First-principles data

r2SCAN meta-GGA gives Ga on Ge's site next to Si on Ge's site in diamond-cubic Ge (space group Fd-3m) (at the measured lattice, charge -1, atom: Si with 1 Ga at 2.38 Å and 3 Ge at 2.40 Å, part of the defect) a ground-state q_Bader(Si) of 0.26 e.
r2SCAN meta-GGA predicts that the point defect P_Si in zircon (ZrSiO4) (total spin moment of 1 μB in the -2 charge state and 0 μB in the -3 charge state, with a metastable structure in the -3 charge state) (remark: one charge is never the lowest (negative U); one charge would lose its carrier to a band; from an extrapolated curve; such barriers missed their lab check, and real ones can be far lower) has a Marcus electron-capture barrier, q = -2 of 0.31 eV.
r2SCAN with HSE06 band edges gives the point defect K_Ga in GaP (gallium monophosphide) a 0–0 transition energy for hole capture starting from charge state -2 of 1.30 eV, a reorganization energy for hole capture by the q = -2 defect of 0.35 eV, an average phonon energy for hole capture in charge state -2 of 23 meV, a lower limit of the Huang-Rhys parameter for hole capture at q = -2 of 15.3, a classical hole capture barrier (q = -2) of 0.65 eV and an emission bandwidth at 300 K for hole capture by a center of charge -2 of 0.33 eV.
transition-state theory on r2SCAN+rVV10 gives a single Au adatom supported on a MoTe2 monolayer sheet (remark: this method missed its lab check on barriers; only a scale, as the barrier is under 3 kT) an adatom hop rate per path along the easy diffusion direction at 400 °C of 1.1e+11 s⁻¹.
r2SCAN with semicore states gives a Zn atom (bonded to 5 O at 1.98 to 2.10 Å) in amorphous In-Ga-Zn oxide (In:Ga:Zn = 5:1:3) (defect-free, quenched sample 6) (remark: such values missed their lab check; a learned potential made the glass; the sign means little, as η is near 1) a C_Q (e²qQ/h) of ⁶⁷Zn of 12.4 MHz.
rev-vdW-DF2 gives the reaction Ni(CH2CHCH2)2* → Ni(CH2CHCH2)* + CH2CHCH2* on Al/Ni-terminated NiAl(110) precovered with 22.4 Ni per nm² (0.94 nm² cell) (remark: this method missed its lab check on clean surfaces' barriers; the barrier may be too high, as the path starts above the reactants' lowest state; the saddle has no imaginary mode on a rigid slab; the surface itself rearranges; the layer rearranges into a higher form than its reference, and a lower one may exist; the saddle is mainly another motion than the bond's breaking) a transition-state energy referenced to the vapour-phase reactant of -2.96 eV.
ωB97M-V/SMD//B3LYP-D4 predicts that hydrolytic Si–N scission by the acid H3O⁺(aq) in a Si(OH)3-NHSiH3 cluster representing silicon nitride (microsolvated by 4 extra waters, 1 mol/L etchant, associative route) (remark: this method missed its lab check) has a ΔG of the reactant complex vs. separated reactants (25 °C) of 18.0 kJ/mol, a Gibbs free energy change at 25 °C from the separated reactants to transition state 1 (Si-O bond-forming step) of 31.3 kJ/mol, a Gibbs energy change from the separated reactants to the first intermediate (adduct) at 25 °C of 9.8 kJ/mol, a G_rel of intermediate 2 (adduct, 25 °C, reference: reactants at infinite separation) of 29.5 kJ/mol, a ΔG(separated reactants → Si-N cleavage TS3) at 25 °C of 33.5 kJ/mol and a G(product complex) − G(separated reactants) at 25 °C of -35.2 kJ/mol.
r2SCAN ΔSCF on r2SCAN+rVV10 geometries gives a surface Ga atom (bonded to 3 As, and to N of the adsorbate; 0.2 Å below the adsorbate-free surface's top heavy atom) beside the adsorbed product of the step N2H4 → NHNH2* + H* (N2H4 dissociates at a bond to H) on bare, unpassivated (110) GaAs (surface coverage 0.74 nm⁻²) (remark: its lab check passed, but had no case like this; its calibration, in a metal, may not carry over; the product may have lower forms) a Ga 2p3/2 core ionization energy (relative to the vacuum level of the surface with no adsorbate, calibrated using one experimental peak) of 1121.77 eV.
RPBE gives a Si dangling bond (backed by two Si and one O) near the interface of HfO2 on Si(001) (0.4 Å into the Si from interface 1, the upper (001) face of Si against HfO2, total charge 0, reaction: Si-H + H2O → Si-OH + H2) (remark: one path at one site in one model; more than one step, with one saddle converged; not checked against measurements) an Ea,rev of 2.09 eV.
r2SCAN+rVV10 gives Fe_5 supported on β-Si3N4 (10-10) with 4.5 NH2 per nm² and 4.5 NH per nm² (non-reacted adsorption configuration) (remark: this method missed its lab check; may include a change of the surface itself; the flat form isn't level) an energy difference between heaped or upright and flat-lying structures (former minus latter) of -1.60 eV.
r2SCAN meta-GGA gives cleavage on the (0001) plane of MoC (space group P-6m2) (WC-type structure, cut between atomic planes 1.41 Å apart, with Mo outermost on one side and C on the other) a traction at a rigid opening displacement of 1.05 Å of 64.4 GPa, a traction at a rigid opening displacement of 1.4 Å of 39.8 GPa, a traction at a rigid opening displacement of 1.9 Å of 17.6 GPa, a traction at a rigid opening displacement of 2.6 Å of 5.23 GPa and a traction at a rigid opening displacement of 3.6 Å of 1.04 GPa.
PBEsol on rescaled r2SCAN geometries gives a free-standing 1.67 nm thick (100) film of PtAl2 (platinum dialuminide) (space group Fm-3m) (11-atomic-layer slab, Al termination on both surfaces, 300 K, current ∥ [011]) (remark: not checked against measurements) a ballistic conductance per width G/W at -0.2 eV relative to the Fermi level of 16.3 G₀/nm, a ballistic conductance per width G/W at -0.1 eV relative to the Fermi level of 16.2 G₀/nm, a ballistic conductance per width G/W at +0.1 eV relative to the Fermi level of 16.1 G₀/nm and a ballistic conductance per width G/W at +0.2 eV relative to the Fermi level of 16.4 G₀/nm.
r2SCAN meta-GGA predicts that layered hexagonal (held flat) AlN with Mg on 12.5% of the cation sites and Hf on 12.5% of the cation sites, with the dopants filling adjacent basal planes in turn (stress-free, Al36Mg6Hf6N48 cell) (remark: not checked against measurements) has an energy difference from the wurtzite phase, E − E_wurtzite of 168.6 meV per formula unit.
rev-vdW-DF2 gives the reaction (CH3)2NNH2* → N(CH3)2* + NH2* on Mo(110) precovered with 8.0 Cl per nm² (1.12 nm² cell) (remark: this method missed its lab check on clean surfaces' barriers; the layer rearranges into a higher form than its reference, and a lower one may exist; the barrier may be too high, as the path starts above the reactants' lowest state) an activation energy from the adsorbed reactant of 0.84 eV.
DD-PBE0 on HSE06 geometries predicts that the point defect In_Sn in tetragonal rutile tin(IV) oxide (charge +1, spin 1, about C2v symmetry, nucleus: O with 2 Sn at 2.17 to 2.18 Å and 1 In at 2.31 Å, with the most spin, mean of 2 alike) has an isotropic ¹⁷O HFCC of -25.6 MHz, an anisotropic part b of the ¹⁷O hyperfine interaction (A∥ = a_iso + 2b) of -65.9 MHz, a ¹⁷O quadrupolar coupling constant CQ of -13.6 MHz and a N↑ − N↓ in the atom's Voronoi cell of 0.902 electrons.
DD-PBE0 gives Si self-diffusion in bulk diamond-cubic Si (charge 0) (remark: not checked against measurements) a migration barrier of the Si self-interstitial of 0.30 eV.
r2SCAN+rVV10 predicts that polar orthorhombic (Pca21) HfO2 with Sr on 3.12% of the cation sites, compensating vacancies on 1.56% of the O sites and uncompensated vacancies on 1.56% of the O sites (stress-free, one quasi-random Hf31SrO62 cell) has a Q_Bader(Sr), mean of 1.59 e, a Q_Bader(Hf), mean of 2.69 e and a Q_Bader(O), mean of -1.37 e.
r2SCAN + T-matrix and Boltzmann transport predicts that substitutional vanadium on the Zn site in ZnInGaO4 (IGZO) (space group R3m) (ordered structure, charge state +1, 2 unpaired electrons, phonon-carrier scattering neglected, defect concentration 1×10²⁰ cm⁻³, directionally averaged) (remark: this method missed its lab check on dopants that give free carriers; the defect's scattering is probably a little low; leaves out scattering by the defect's spin or reorientation; the real, disordered material conducts heat much less well) has a phononic thermal conductivity kph at 200 K of 39.0 W/mK, a phononic thermal conductivity kph at 400 K of 16.2 W/mK and a phononic thermal conductivity kph at 600 K of 10.1 W/mK.
HISS + one-dimensional multiphonon theory with HSE06 coupling gives the point defect Tc_Ti in antiferrodistortive strontium titanium oxide (spin-polarized, total moment 0 μB at charge state +3 and 1 μB at charge state +2) (remark: depends on the cell's size; may include a distortion of the host itself; from an extrapolated curve; other routes probably dominate; such values missed their lab check badly, and real capture can be far faster) a direct nonradiative multiphonon electron capture cross section at T = 300 K, initial charge state +3 of 5.1e-23 cm².
r2SCAN+rVV10 predicts that Mn_6/(2×2)-O/Ru(0001) (θ_O = 0.25 ML, O at hcp sites) (remark: the slab's magnetism may be an artefact; this method missed its lab check; reactions weren't searched for, so a lower one may exist) has an energy of the surface-bond-breaking configuration relative to the lowest-energy intact configuration of -5.49 eV.
DD-PBE0 on HSE06 geometries predicts that Se on O's site in monoclinic ZrO2 (space group P21/c) (charge -1, spin 1/2, on the O site with 3 Zr at a mean 2.09 Å, about C1 symmetry, nucleus: Zr with 7 O at 2.06 to 2.29 Å, 3.13 Å from the atom with the most spin) has a N↑ − N↓ in the atom's Voronoi cell of 0.171 electrons.
rev-vdW-DF2//r2SCAN+rVV10 gives the reaction O-AlEt2* + O3 → O-AlEt(CH2CH2-OOOH)* (oxidant's insertion; following O-H* + AlEt3 → O-AlEt2* + C2H6; the grafted Al is bonded to one O and one OH of the surface) on hydroxylated α-Al2O3(0001) with 15.3 bridging OH/nm² (A = 1.37 nm² per surface cell) (remark: not checked against measurements; a barrierless path may exist; a lower path may exist; its electronic state is in doubt; one determinant describes ozone poorly) an energy barrier measured from the adsorbed state of 0.26 eV.
binary-encounter-Bethe (BEB) theory on G0W0 levels//ωB97X-D3(BJ) predicts that gaseous AlMe2(nBu) (name: butyldimethylaluminium) (remark: not checked against measurements) has an electron energy at the peak of the ionisation cross section of 68 eV.
r2SCAN+rVV10//rev-vdW-DF2 predicts that chd adsorbed on Mo/Si-terminated tetragonal MoSi2(110) (chd: 1,3-cyclohexadiene) (remark: the same calculation in rev-vdW-DF2 missed its lab check on binding energies) has a ΔG_ads (harmonic approximation, 200 °C, 10 Pa) of -0.68 eV, a ΔG_ads (harmonic approximation, 300 °C, 10 Pa) of -0.38 eV and a ΔG_ads (harmonic approximation, 400 °C, 10 Pa) of -0.09 eV.